- Na2LiN3O6 (Imm2), (010) surface, 10.3 Å film: r²SCAN+rVV10 ionization energy 5.48 eV
- (10-11)-oriented hexagonal GST124 surface, 3.7 Å thin film: r²SCAN calculated VBM–CBM gap 0.00 eV
- Ba2PdO3, slab cut parallel to the (100) plane, approximately 10 Å thick, with Ca on the outermost Ba sites: GGA-PBE mean nearest-neighbor separation 2.191 Å, vertical height h between the lowest and highest atoms 7.691 Å, distance from a substituted site to the nearest host atom in the film 2.144 Å
- InGaAl4P4As2 (C2): r²SCAN harmonic mean of the directional hole effective masses 0.294 m₀, ω_max(Γ) of the simulation cell 427.6 cm^-1, mixing energy relative to GaAl2P2As and InAl2P2As in the Imm2 structure 1.664 meV per atom
- YAl2N3 (Cmc21), (110) surface, 5.0 Å film: GGA-PBEsol ionization energy 3.51 eV
- α-Si3N4 (P31c), S substituting for N (site 4 of 4), 1 in 16: GGA-PBE (remark: doubtful: it includes the strain energy of another functional's geometry) substitution energy E_sub 4.65 eV
- coesite (silica) (C2/c), Al at the Si position (site 1 of 2), 1 of 8 replaced: r²SCAN lattice parameter along the a axis 7.209 Å, b lattice parameter 12.51 Å, unit-cell parameter c 7.219 Å, ⟨d⟩ from the doped site to its 4 NNs 1.731 Å, ΔV/V (per-atom volumes) 3.290 %
- ordered In0.6Al0.4As0.2Sb0.8 (R3m): PET-OMat-S (machine-learned potential) (remark: without LO-TO splitting) highest phonon wavenumber at q = 0 (without LO–TO splitting) 303 cm^-1